Computed values

| Crystal | Space group | System | Functional | Remark | Result |
|---|---|---|---|---|---|
| Zn2Rh2Ba | I4/mmm | - | vdW-DF3-opt2 | - | density of states within about 0.2 eV of the Fermi energy 0.419 states/eV per atom |
| Al6CuNiPt2 | Cm | (010)-oriented surface, 4.1 Å thick film | GAM | doubtful | density of states within about 0.2 eV of the Fermi energy 0.517 states/eV per atom |
| Ni2Pt4CoFe | I4/mmm | (100)-oriented surface, 9.5 Å thick film | PBEsol | - | density of states within about 0.2 eV of the Fermi energy 1.333 states/eV per atom; spin polarisation in the vicinity of the Fermi level -45.33 %; largest local spin magnetic moment μ_spin 3.174 Bohr magnetons |
| Al2Sc | P6/mmm | - | HSE06 | - | density of states within about 0.2 eV of the Fermi energy 0.314 states/eV per atom; ⟨vF⟩ 6.748 10⁵ m/s |
| AlRuZr | P-62m | (10-10)-oriented surface, 8.4 Å thick film | PBEsol | doubtful | density of states within about 0.2 eV of the Fermi energy 0.522 states/eV per atom |
| Ga2RhSr6 | P-62m | (10-10)-oriented surface, 22.9 Å thick film | r2SCAN+SOC | - | density of states within about 0.2 eV of the Fermi energy 0.689 states/eV per atom |
| V5W4Cr | P4/mmm | - | r2SCAN+rVV10 | - | density of states within about 0.2 eV of the Fermi energy 0.846 states/eV per atom |
| NiRu4Hf5 | P4/mmm | - | LDA | - | density of states within about 0.2 eV of the Fermi energy 0.615 states/eV per atom |